formula  space group  system  functional  remark  computed band gap E$_g$ [eV]  expt.
InGaZnO4  Imma  -  HSE03  -  3.13  InGaZnO4 (R-3m): band gap = 3.5 eV (single crystal)
orthorhombic WRuIrRh  Pmmm  -  WC  -  0.00  -
BSe  R-3m  -0.8% biaxial strain in the (0001) plane  GW (G0W0 from r2SCAN)  doubtful: the cell may not be fully relaxed  2.94  -
tetragonal ZrTiZn  I4mm  -  N12  -  0.00  -